Computed values

Ge2Bi2S2Te3 [R3m], -1.6% biaxial strain in the (0001) plane | DFT (LDA) | calculated E_g^dir 0.797 eV
orthorhombic BiCs3O4 [Imm2] | mBJ | calculated E_g^dir 3.597 eV